DFT results

amorphous hydrogenated silicon with 10 at.% hydrogen content (simulated as H12Si108), reaction Si-H + HCl → Si-Cl + H2 of one molecule with one Si-H bond, at one 1.5 Å bond picked as typical, with the attacked Si bonded to H at 1.50, Si at 2.33, Si at 2.35 and Si at 2.48 Å, and the leaving H to 1 Si, in the product by r²SCAN+rVV10 (remark: a learned potential made the glass) => d(Si–Cl) between the attacked atom and the Cl from the molecule 2.10 Å